First-principles data

crystal & case & theory & remark & thermodynamic transition level ε(+1/0) relative to the valence band maximum at a hydrostatic volumetric strain of -1.5% [eV] & thermodynamic transition level ε(+1/0) relative to the valence band maximum at a hydrostatic volumetric strain of +1.5% [eV] & defect level E(+1/0) − E$_{v}$, (001) biaxial strain of -2% [eV] & defect level E(+1/0) − E$_{v}$, (001) biaxial strain of +2% [eV] & thermodynamic transition level (+1/0) relative to the valence band maximum, uniaxial stress along [100] giving -1% strain, energetically preferred orientation [eV] & thermodynamic transition level (+1/0) relative to the valence band maximum, uniaxial stress along [100] giving +1% strain, energetically preferred orientation [eV] \\
\hline
hexagonal GaN & nearest-neighbor Fe$_{\mathrm{Ga}}$–Si$_{\mathrm{Ga}}$ pair, most stable geometry for each charge state & HSE06 & not checked against measurements & 2.192 & 2.138 & 2.151 & 2.025 & 2.119 & 2.121 \\